* alpha-aluminum(III) oxide, O–Si defect pair (O_i–Si_Al), C1-symmetric defect with net charge -3: r²SCAN (remark: may depend on the cell's size and k-points) mean distance from Si to 3 O neighbours (for the defect's Si) 1.758 Å, bond length O-Al (the shortest at the defect) 1.768 Å, net spin moment 0 μB
* cubic yttrium sesquioxide [Ia-3, No. 206], Si–N defect pair (SiY–NO), C1-symmetric defect with net charge +4: PBEsol at r2SCAN's lattice mean distance from Si to 3 O neighbours (for the defect's Si) 1.648 Å, mean distance from N to 2 O neighbours (for the defect's N) 1.461 Å
* baddeleyite (zirconium(IV) oxide), Si–Hf defect pair (SiZr–HfZr), C1-symmetric defect with net charge -1: PBEsol at r2SCAN's lattice mean distance from Si to 3 O neighbours (for the defect's Si) 1.693 Å